{"formula": "the reaction H2* → 2 H* on Al-terminated Al3Ti(110) precovered with 8.6 CH3 per nm²", "case": "1.4 nm² cell", "xc": "rev-vdW-DF2", "remark": "the layer has a lower arrangement that the search missed; the layer rearranges into a lower form than its reference; the layer is metastable; the saddle is mainly another motion than the bond's breaking; DFT didn't follow the whole path", "breaking H–H bond length in the transition state [Å]": 0.77, "rigid-slab imaginary frequency at the first-order saddle point, given as a positive number [cm⁻¹]": 297, "ZPE correction to Ea,fwd [eV]": 0.05}
{"formula": "Y atom inserted into amorphous In2O3", "case": "charge state +3, averaged over the lowest-energy site in each cell", "xc": "r2SCAN", "remark": "a learned potential made the glass", "electrons lost by Y according to Bader charge analysis [e]": 2.25, "spin moment of the whole cell (N↑ − N↓) [μ_B]": 0.0}
{"formula": "gallium zinc oxide (amorphous, 1 Ga per 5 Zn)", "case": "O atom (bonded to 1 Ga and 2 Zn; 3.01 Å from the defect) at interstitial H (charge -1; as a hydroxyl; nearest metals Zn at 2.5 Å, Zn at 2.5 Å, Zn at 3.3 Å, Zn at 3.4 Å and Zn at 3.6 Å)", "xc": "r2SCAN", "remark": "such values missed their lab check; a learned potential made the glass; it may ionize in a larger cell; metals trap two of the electrons, and in HSE06 such forms are almost never as stable as charge +1", "C_Q (e²qQ/h) of ¹⁷O [MHz]": 4.98, "electric field gradient asymmetry parameter": 0.56}
{"formula": "the reaction CH3CH2OH* → CH3CH2O* + H* on Ru(0001) precovered with 1.3 dmbd per nm²", "case": "1.59 nm² cell, dmbd: 2,3-dimethylbutadiene", "xc": "RPBE//rev-vdW-DF2", "remark": "any barrier to entering the layer is left out", "transition-state energy relative to the gas-phase reactant [eV]": 0.94}
{"formula": "cubic calcium fluoride", "case": "interstitial Au (Au_i) diffusion, path: the lowest for long-range travel, charge +1", "xc": "r2SCAN", "remark": "not checked against measurements", "lowest eigenvalue of the saddle-point elastic dipole tensor relative to the orientation-averaged ground state (positive for lattice expansion) [eV]": -2.1, "ΔP2 (ΔP1 ≤ ΔP2 ≤ ΔP3), principal values of the saddle-point elastic dipole minus the orientation-averaged ground-state dipole, positive = expansive [eV]": 8.0, "ΔP_max, largest principal elastic dipole of the transition state after subtracting the orientation-averaged ground-state dipole (positive for dilatation of the crystal) [eV]": 9.1}
{"formula": "surface reaction SiH3N(CH3)2_ad → SiH2N(CH3)2_ad + H_ad on Si-terminated Mo3Si(110) in the presence of 16.3 coadsorbed O per nm²", "case": "slab cell with a surface area of 1.35 nm²", "xc": "optB88-vdW//rev-vdW-DF2", "remark": "the same calculation in rev-vdW-DF2 missed its lab check on clean surfaces' barriers; the surface itself rearranges; counts from the reactant's rearranged layer; the top may be too high, as its layer is in a higher form than the reactant's; the search may have missed a lower arrangement of the layer; may include a further rebuilding of the surface; it binds differently on the clean surface", "coverage-induced shift of the transition-state energy from its clean-surface value, both relative to the gas phase [eV]": 0.68}
{"formula": "Si3N4 on the polar faces of Al0.25Ga0.75N", "case": "Al atom (bonded to 1 H at 1.76 Å and 4 N at 1.93 to 1.98 Å; bonded to the added H; 5.8 Å into the Al0.25Ga0.75N from the interface at the metal face (0001) of Al0.25Ga0.75N) at interstitial H (charge -1; 5.1 Å into the Al0.25Ga0.75N from the interface at the metal face (0001) of Al0.25Ga0.75N) in a stack", "xc": "PBEsol ΔSCF on HSE06 geometries", "remark": "atoms' shifts narrowly missed their lab check; one small model of the interface; the frozen core made Al's shifts 12% off in test molecules", "ΔBE (Al 2p, same atom, with defect minus without) [eV]": -0.64, "contribution of initial-state effects to the aluminum 2p XPS shift compared with the same atom without the defect [eV]": -0.54, "Al 2p chemical shift due to final-state effects, relative to the same atom in the defect-free system [eV]": -0.10}
{"formula": "Co atom inserted into amorphous GeS2", "case": "charge state +2, averaged over the lowest-energy site in each cell", "xc": "r2SCAN", "remark": "this method missed its lab check; a learned potential made the glass; the guest binds to a flaw of the glass in some cells", "dNN of Co [Å]": 2.22}
{"formula": "unmodified rhodium (111)", "case": "ordered monolayer of the sulfonic acid C6H6O3S (R-SO3H → RSO3* + ½ H2, R = phenyl)", "xc": "optB88-vdW on rev-vdW-DF2 geometries", "remark": "this kind of calculation missed its lab check", "surface coverage that minimizes the energy per molecule (out of 3.22, 4.02 and 4.6) [molecules/nm²]": 4.02}
{"formula": "gaseous MoCpBr2", "case": "name: dibromo(cyclopentadienyl)molybdenum", "xc": "G0W0@ωB97X-D3(BJ)//ωB97X-D3(BJ)", "remark": "not checked against measurements", "EB of occupied level 7 (numbered from the HOMO, degenerate levels grouped) [eV]": 10.3, "EB of occupied level 8 (numbered from the HOMO, degenerate levels grouped) [eV]": 10.3, "EB of occupied level 9 (numbered from the HOMO, degenerate levels grouped) [eV]": 10.5, "EB of occupied level 10 (numbered from the HOMO, degenerate levels grouped) [eV]": 10.7, "EB of occupied level 11 (numbered from the HOMO, degenerate levels grouped) [eV]": 10.8, "EB of occupied level 12 (numbered from the HOMO, degenerate levels grouped) [eV]": 11.1}
{"formula": "beta-silicon nitride", "sg": "P63/m, no. 176", "case": "Sc-for-Si substitution (Sc_Si), charge 0, spin 1/2, about Cs symmetry, nucleus: Si with 4 N at 1.73 to 1.75 Å, 3.33 Å from the atom with the most spin, mean of 4 alike", "xc": "r²SCAN on HSE06 geometries", "remark": "the isotropic part lacks core polarization", "A_iso(²⁹Si) [MHz]": 5.40, "²⁹Si anisotropic hyperfine parameter b (with A∥ = a + 2b) [MHz]": -0.48}
{"formula": "Al(CH3)3* → Al(CH3)2* + CH3* on Pt(111)", "xc": "RPBE//rev-vdW-DF2", "remark": "a bond is so stretched that an adsorbate may be little more than its pieces; a reactant or product has no intact minimum; further bonds break past the saddle", "forward barrier Ea,fwd, referenced to the adsorbed reactant [eV]": 0.05}
{"formula": "indium zinc oxide (amorphous, 2 In per 1 Zn)", "case": "Zn atom (neighbours O at 1.95, 2.04, 2.05, 2.11 and 2.45 Å; H at 1.97 Å; nearest metal Zn at 2.72 Å; 1.97 Å from the defect) at interstitial H (charge -1; as H on metal; nearest metals Zn at 2.0 Å, In at 2.0 Å, Zn at 2.0 Å, Zn at 2.3 Å and Zn at 3.1 Å)", "xc": "HSE06 on r²SCAN geometries", "remark": "such values missed their lab check; a learned potential made the glass; it may ionize in a larger cell; usually not the lowest form at this charge", "C_Q (e²qQ/h) of ⁶⁷Zn [MHz]": -20.7, "electric field gradient asymmetry parameter": 0.62}
{"formula": "(101) face of alpha-cristobalite (SiO2) bearing 4.9 OCH3 groups per square nanometer", "case": "C atom (in C2H6N; bonded to 3 H and N; one of 2 alike) of reacted SiMe3(NMe2) (split into C3H9Si (on O) and C3H9N (with CH3 from the slab, with no bond to the surface)), adsorbed at an areal density of 0.61/nm²", "xc": "r²SCAN+rVV10", "remark": "other products may be lower", "length of the shortest carbon–hydrogen bond [Å]": 1.09, "maximum C–H bond length [Å]": 1.11, "C-N bond distance [Å]": 1.45, "height along the surface normal, measured from the adsorbate-free slab's topmost heavy atom [Å]": 1.3}
{"formula": "pristine (110) facet of rutile-type TiO2", "case": "C atom (in C2H5; bonded to 3 H and C) of the adsorbed product of the step ZnEt2 → ZnEt* + Et*, adsorbed at an areal density of 0.87/nm²", "xc": "r²SCAN+rVV10", "remark": "the product may have lower forms", "length of the shortest carbon–hydrogen bond [Å]": 1.09, "maximum C–H bond length [Å]": 1.10, "length of the C–C bond [Å]": 1.52, "height along the surface normal, measured from the adsorbate-free slab's topmost heavy atom [Å]": 1.7}
{"formula": "product complex of the gas-phase silylation WH2Cp2 + Si2Cl6 → WH(SiCl3)Cp2 + SiHCl3", "case": "spin singlet", "xc": "ωB97X-D3(BJ)", "W–H separation for the bond that undergoes scission in the reaction [Å]": 4.00, "MBO(W–H) for the bond broken during the reaction": 0.00, "interatomic distance for the Si–Si bond that undergoes cleavage [Å]": 4.58, "Mayer index for the Si–Si bond that undergoes scission": 0.00, "r_W–Si (bond formed during the reaction) [Å]": 2.47, "Mayer bond order of the W–Si bond formed in the reaction": 1.00}